| compound | space group | theory | bulk elastic modulus [GPa] |
|---|---|---|---|
| FeNiPt2 | P4/mmm | r2SCAN | 232 |
| HfMnF₆ | #148 | r2SCAN+U | 8 |
| TaMoGaC | P-3m1 | r2SCAN | 208 |
| CdCu₂GeTe₂S₂ | #5 | r2SCAN | 62 |